Computed values

DFT-r2SCAN predicts that an O atom (bonded to 1 In and 2 Ga; to 1 In, 2 Ga and 1 Zn without the defect; 2.85 Å from the defect) at interstitial H (charge -1; as a hydroxyl; nearest metals Ga at 2.4 Å, Zn at 2.5 Å, Ga at 2.7 Å, In at 2.9 Å and Zn at 3.0 Å) in amorphous InGaZnO4 of low density (5.53 g/cm³) (remark: not checked against measurements; a learned potential made the glass; metals trap two of the electrons, and in HSE06 such forms are almost never as stable as charge +1; includes a lasting rearrangement of the glass; without the cell's charged background, about 0.2 eV higher per unit of positive charge; with the core hole its sign may differ) has an initial-state O 1s binding-energy shift (relative to its element's mean in the defect-free film) of -0.06 eV and an initial-state O 1s binding-energy shift (relative to the same atom without the defect) of -0.06 eV. DD-RSH-CAM gives $\mathrm{Ti_{i}}$ in α-GeTe (R3m) a distance from the Ti atom to its nearest neighbour, Te (charge +2) of 2.78 Å, a distance from the Ti atom to its nearest neighbour, Te (charge +1) of 2.74 Å and a distance from the Ti atom to its nearest neighbour, Ge (charge 0) of 2.80 Å. ωB97X-D3(BJ) predicts that gaseous PH2Me⁺ (doublet, cation of: methylphosphine) has a P-H distance (center to ligand) of 1.402 Å, a P-C distance of 1.784 Å, a C-P-H angle of 114 degrees and a H-P-H angle of 110 degrees. LC-ωPBE-D3(BJ)/SMD//B3LYP-D4 gives the aqueous etch step in which H2O breaks the Si-O bond of SiH$_2$(OH)-OSiH$_3$ (a cluster representing HSQ) (associative mechanism, in pure water, 3 extra water molecules treated explicitly) (remark: this method missed its lab check; in ωB97M-V/SMD it lies below a neighboring minimum, so is no barrier from that side) a Gibbs energy of the first transition state relative to the separated reactants (Si-O forms and 2 H transfers, 25 °C) of 75.4 kJ/mol and a Gibbs energy of the second transition state relative to the separated reactants (Si-O breaks and H transfer, 25 °C) of 77.1 kJ/mol. r²SCAN + Boltzmann transport with a constant mean free path predicts that Pd$_2$Ta (Immm) (relaxed using the r2SCAN functional, a the shortest axis and c the longest) (remark: not checked against measurements) has a transverse orbital magnetoresistance Δρ/ρ (averaged over three axes, with field times mean free path at 100 T nm) of 0.46 %, a transverse orbital magnetoresistance Δρ/ρ (averaged over three axes, with field times mean free path at 1000 T nm) of 17 %, a longitudinal orbital magnetoresistance Δρ/ρ (averaged over three axes, with field times mean free path at 100 T nm) of 0.41 % and a longitudinal orbital magnetoresistance Δρ/ρ (averaged over three axes, with field times mean free path at 1000 T nm) of 13 %. B2GP-PLYP-D3(BJ)//ωB97X-D3(BJ) gives the gas-phase ion-pair formation e⁻ + Ni(CO)2(py) → Ni(CO)2⁻ + pyridine⁺ + e⁻ (py: pyridine) (remark: not checked against measurements; the double hybrid and the other functionals disagree; spin-contaminated) a thermochemical threshold energy at 0 K of 11.88 eV. PBEsol ΔSCF on r²SCAN+rVV10 geometries gives an O atom (in C3H9HfO3; bonded to C and Hf; accepting an H bond from O; one of 3 alike) of the adsorbed product of the step O-H* + Hf(OMe)4 → O-Hf(OMe)3* + MeOH on α-cristobalite SiO$_2$ (101) with silanol number α$_{OH}$ = 4.9 nm⁻² (single silanols) (areal coverage of 0.61 per square nanometer) (remark: not checked against measurements; the product may have lower forms) a core-level O 1s binding-energy shift (relative to O bonded to C and Hf in gaseous Hf(OMe)4) of 0.32 eV. r²SCAN+rVV10//rev-vdW-DF2 gives the iridium (111) surface with adsorbed SiH (lateral cell area: 1.03 nm²) a mean formation energy per adsorbate (12.6 per nm², against SiH4(g) and H2(g)) of -1.53 eV and a mean formation energy per adsorbate (15.5 per nm², against SiH4(g) and H2(g)) of -0.97 eV. CCSD(T)//ωB97X-D3(BJ) gives gaseous MgMe2 (name: dimethylmagnesium) (remark: not checked against measurements; the ion is at best metastable) an adiabatic electron affinity of 0.06 eV and an anion vertical detachment energy of 0.44 eV. DFT (LDA) predicts that monoclinic ZrO$_2$, space group P21/c, doped with gallium (6.25% of cation sites) and containing 1.56% compensating oxygen vacancies (unstressed, disorder represented by a single Zr$_{30}$Ga$_2$O$_{63}$ quasirandom cell) (remark: not checked against measurements) has a mean optical permittivity of 5.22. rev-vdW-DF2 gives TiBr4 adsorbed on Si/Ti-terminated C54-TiSi2(131) (axes a < b < c) (remark: this method missed its lab check; some starts fell apart, so it may be short-lived) an adsorption energy (negative if bound) of -3.56 eV and a formation energy (against Ti(s), HBr(g) and H2(g)) of -8.45 eV. r²SCAN+rVV10//rev-vdW-DF2 predicts that N/NiSi$_2$(111) adlayer system with atomic N on the Si termination (lateral cell area: 1.15 nm²) (remark: not checked against measurements; the surface itself rearranges; may be far too high, as forms that rebuild the surface were set aside) has a mean formation energy per adsorbate (9.5 per nm², against N2(g)) of -0.24 eV. B2GP-PLYP-D3(BJ)//ωB97X-D3(BJ) gives gaseous Se(OH)(OEt) (name: ethoxo(hydroxo)selenium) (remark: not checked against measurements) a vertical ionization energy of 8.74 eV, an adiabatic ionization energy of 8.27 eV, an adiabatic electron affinity of 0.77 eV and an anion vertical detachment energy of 2.86 eV. r²SCAN+rVV10 gives the Si-terminated fluorite CoSi2(111) / one sheet of graphene / Si-terminated fluorite CoSi2(111) junction (listed from the bottom up, matched at 3:7:3 surface cells, each crystal's close-packed rows turned from the last one's by 11° then 11°, the two leads aligned, taking the sheet's zigzag rows) (remark: an idealized interface) an interlayer spacing (between the graphene and the upper CoSi2) of 3.38 Å and a shortest C-Si distance (between the graphene and the upper CoSi2) of 3.39 Å. ωB97M-V//ωB97X-D3(BJ) gives the gas-phase protolysis MoOF4 + HN(CH3)2 → MoO(N(CH3)2)F3 + HF a Eckart tunneling factor at the highest transition state (100 °C) of 1, a Eckart tunneling factor at the highest transition state (200 °C) of 1, a Eckart tunneling factor at the highest transition state (300 °C) of 1 and a Eckart tunneling factor at the highest transition state (400 °C) of 1. PBE0-D3(BJ) gives the gas-phase reaction GaMe(NMe2)2 → Ga(NMe2)2 + Me (remark: not checked against measurements) a bond dissociation enthalpy at 298 K of 312.0 kJ/mol and a reaction entropy at 298 K and 1 bar of 152 J/(mol K).